{"formula": "aqueous cleavage of the Sn-O bond of Sn(CH3)(OH)2-OSn(OH)2CH3 (a cluster model of a tin-oxo resist) by HF2⁻ with NH4⁺", "case": "via initial addition of the incoming ligand to the metal, 1 M etchant as a preformed complex, 3 added explicit waters", "xc": "ωB97M-V/SMD//B3LYP-D4", "remark": "this method missed its lab check; the metal has fewer neighbors than in many solids, so may react far more easily than its film; the metal may hold too few waters; ωB97M-V's barriers on metals are below measured ones; forms with a further bridge, which can be much lower, were left out", "gas-phase electronic component of the free-energy barrier at 25 °C [kJ/mol]": -59.8, "continuum solvation contribution to the Gibbs energy of activation at 25 °C [kJ/mol]": 85.9, "ΔZPE‡ at 25 °C [kJ/mol]": 3.1, "thermal correction to ΔH‡ at 25 °C (ZPE not included) [kJ/mol]": -1.7, "entropy correction (-TΔS) to the Gibbs activation energy at 25 °C [kJ/mol]": 4.2}